orthorhombic CuGeO₃ (space group #51) by r²SCAN => electron mass (along b) 1.4 m_e, electron mass (along c) 30 m_e, electron mass (along a) 30 m_e